First-principles data

| crystal | symmetry | theory | mean on site force constant (Sr) [N/m] | mean on site force constant (Ga) [N/m] | mean on site force constant (S) [N/m] |
|---|---|---|---|---|---|
| Sr2Ga2S5 | Pbca | r2SCAN | 68 | 186 | 124 |